compound, case, functional, bond length N-Nb (at the defect) [Å]
tetragonal rutile SnO2, "N_O-Nb_Sn, charge state 0, Cs symmetry", PBEsol at r2SCAN's lattice, 1.871